Q: What does r²SCAN give for rhombohedral ScSbO3 (space group R3m)?
A: The largest squared coupling factor of the longitudinal thickness mode is 17.0 %, the maximum longitudinal piezoelectric coefficient d33 is 25.1 pC/N, the highest longitudinal piezoelectric stress constant is 1.58 C/m2, the highest e31,f of a substrate-clamped film is 1.21 C/m2, the highest longitudinal piezoelectric g constant is 173.5 mV m/N and the (e31,f²/ε)_max is 11.2 GPa.

Q: What does r²SCAN give for chalcopyrite copper gallium telluride?
A: The largest squared coupling factor of the longitudinal thickness mode is 0.2 %, the maximum longitudinal piezoelectric coefficient d33 is 1.9 pC/N, the highest longitudinal piezoelectric stress constant is 0.14 C/m2, the highest e31,f of a substrate-clamped film is 0.12 C/m2, the highest longitudinal piezoelectric g constant is 15.6 mV m/N and the (e31,f²/ε)_max is 0.1 GPa.

Q: What does r²SCAN give for tetragonal Li2HgSiO4 (space group I-42m)?
A: The largest squared coupling factor of the longitudinal thickness mode is 2.4 %, the maximum longitudinal piezoelectric coefficient d33 is 5.7 pC/N, the highest longitudinal piezoelectric stress constant is 0.70 C/m2, the highest e31,f of a substrate-clamped film is 0.63 C/m2, the highest longitudinal piezoelectric g constant is 53.5 mV m/N and the (e31,f²/ε)_max is 4.9 GPa.

Q: What does r2SCAN+U, with HSE06's ε∞ give for hexagonal Li8CoO6 (space group P6_3cm)?
A: The largest squared coupling factor of the longitudinal thickness mode is 0.1 %, the highest longitudinal piezoelectric g constant is 8.9 mV m/N, the (e31,f²/ε)_max is 0.2 GPa and the maximum thickness-shear electromechanical coupling coefficient k² is 0.1 %.

Task: estimate the r2SCAN, with HSE06's ε∞ result for Gd3AlO6 (space group Cmc21).
Answer: largest squared coupling factor of the longitudinal thickness mode 0.2 %, highest longitudinal piezoelectric g constant 18.0 mV m/N, (e31,f²/ε)_max 1.5 GPa and maximum thickness-shear electromechanical coupling coefficient k² 1.3 %

Q: What does r2SCAN+rVV10, with HSE06's ε∞ give for rhombohedral KNa2GdBr6 (space group R3)?
A: The largest squared coupling factor of the longitudinal thickness mode is 1.6 %, the highest longitudinal piezoelectric g constant is 194.2 mV m/N, the (e31,f²/ε)_max is 0.2 GPa and the maximum thickness-shear electromechanical coupling coefficient k² is 1.7 %.

Task: estimate the r²SCAN result for orthorhombic CdAlAsSe (space group Pca2_1).
Answer: largest squared coupling factor of the longitudinal thickness mode 0.1 %, maximum longitudinal piezoelectric coefficient d33 2.0 pC/N, highest longitudinal piezoelectric stress constant 0.12 C/m2, highest e31,f of a substrate-clamped film 0.17 C/m2, highest longitudinal piezoelectric g constant 21.4 mV m/N and (e31,f²/ε)_max 0.3 GPa

Q: What does r2SCAN+U, with HSE06's ε∞ give for monoclinic Li3Co3Ge6O16 (space group P2_1)?
A: The largest squared coupling factor of the longitudinal thickness mode is 0.1 %, the highest longitudinal piezoelectric g constant is 7.08 mV m/N, the (e31,f²/ε)_max is 0.1 GPa and the maximum thickness-shear electromechanical coupling coefficient k² is 0.1 %.

Task: estimate the r2SCAN+U, with HSE06's ε∞ result for monoclinic CrP3O9 (chromium metaphosphate) (space group Cc).
Answer: largest squared coupling factor of the longitudinal thickness mode 0.1 %, highest longitudinal piezoelectric g constant 19.3 mV m/N, (e31,f²/ε)_max 0.2 GPa and maximum thickness-shear electromechanical coupling coefficient k² 0.2 %

Task: estimate the r²SCAN result for Be3Si9B36C (space group R3m).
Answer: largest squared coupling factor of the longitudinal thickness mode 0.2 %, maximum longitudinal piezoelectric coefficient d33 0.9 pC/N, highest longitudinal piezoelectric stress constant 0.26 C/m2, highest e31,f of a substrate-clamped film 0.13 C/m2, highest longitudinal piezoelectric g constant 8.6 mV m/N and (e31,f²/ε)_max 0.2 GPa

Task: estimate the r2SCAN+U, with HSE06's ε∞ result for monoclinic CaLaFeSnO6 (space group Pc).
Answer: largest squared coupling factor of the longitudinal thickness mode 0.1 %, highest longitudinal piezoelectric g constant 8.2 mV m/N, (e31,f²/ε)_max 0.6 GPa and maximum thickness-shear electromechanical coupling coefficient k² 0.3 %

Task: estimate the r²SCAN result for trigonal CaZn7O8 (space group P3m1).
Answer: largest squared coupling factor of the longitudinal thickness mode 10.8 %, maximum longitudinal piezoelectric coefficient d33 16.2 pC/N, highest longitudinal piezoelectric stress constant 1.35 C/m2, highest e31,f of a substrate-clamped film 1.37 C/m2, highest longitudinal piezoelectric g constant 142.7 mV m/N and (e31,f²/ε)_max 20.2 GPa